## Hf3NbO8 [P-4m2]
MACE-MPA-0 (machine-learned potential) results
remark: without LO-TO splitting
highest-frequency Γ mode without LO–TO splitting: 682 1/cm